DFT (r2SCAN) predicts that an oxygen divacancy in β-Ga2O3 (charge +2, on the O site with 3 Ga at 1.84 to 1.94 Å) (remark: such values missed their lab check, which had only other elements) has an initial-state Ga 2p binding-energy shift from the perfect crystal (one atom 1.3 Å from the defect's centre) of 1.47 eV, an initial-state Ga 2p binding-energy shift from the perfect crystal (one atom 2.2 Å from the defect's centre) of 0.96 eV, an initial-state Ga 2p binding-energy shift from the perfect crystal (one atom 2.6 Å from the defect's centre) of 1.17 eV, an initial-state Ga 2p binding-energy shift from the perfect crystal (one atom 3.3 Å from the defect's centre) of 1.04 eV and an initial-state Ga 2p binding-energy shift from the perfect crystal (one atom 3.4 Å from the defect's centre) of 1.14 eV.
DFT (r2SCAN) predicts that the nitrogen self-interstitial adjacent to a silicon substitutional on gallium in GaN (charge 0) (remark: such values missed their lab check, which had only other elements) has an initial-state Ga 2p binding-energy shift from the perfect crystal (one atom 2.6 Å from the defect's centre) of -0.28 eV, an initial-state Ga 2p binding-energy shift from the perfect crystal (mean over 2 atoms 3.0 Å from the defect's centre, the lower in value of 2 sorts there) of -0.41 eV, an initial-state Ga 2p binding-energy shift from the perfect crystal (mean over 2 atoms 3.0 Å from the defect's centre, the higher in value of 2 sorts there) of 0.16 eV, an initial-state Ga 2p binding-energy shift from the perfect crystal (one atom 3.6 Å from the defect's centre) of 0.04 eV and an initial-state Ga 2p binding-energy shift from the perfect crystal (mean over 2 atoms 3.8 Å from the defect's centre) of 0.20 eV.
DFT (r2SCAN) predicts that an oxygen substitutional on arsenic adjacent to an oxygen substitutional on arsenic in GaAs (charge +2) (remark: such values missed their lab check, which had only other elements; one k-point can split like atoms by about 0.3 eV) has an initial-state Ga 2p binding-energy shift from the perfect crystal (one atom 1.2 Å from the defect's centre) of 1.35 eV, an initial-state Ga 2p binding-energy shift from the perfect crystal (mean over 4 atoms 2.8 Å from the defect's centre) of 0.89 eV and an initial-state Ga 2p binding-energy shift from the perfect crystal (mean over 2 atoms 4.9 Å from the defect's centre) of 0.99 eV.